First-principles data

β-sodium aluminate / r²SCAN / bulk modulus 88 GPa
Ba4 Bi4 Na1 Tl1 (I222) / r²SCAN+rVV10 / volume 40.4 Å³ per atom
C7 Cs2 N10 (P1) / r²SCAN / calculated band gap 2.63 eV
K1 Lu1 O5 Rb1 Ta1 (P4/nmm) / r²SCAN / magnetic moment 0.00 μB per atom
Lu3Os7B2 (R-3m) / GGA-PBE / shear modulus 61.5 GPa / Young's modulus 170 GPa
Ba1 Mo1 O6 Se1 (P21/c) / r²SCAN+rVV10 / magnetic moment 0.00 μB per atom
Al1 As2 In3 P2 (Pmc21) / HSE06 / calculated band gap 1.54 eV
Sr3Re2O9 (R-3m) / GGA-PBE / volume 13.0 Å³ per atom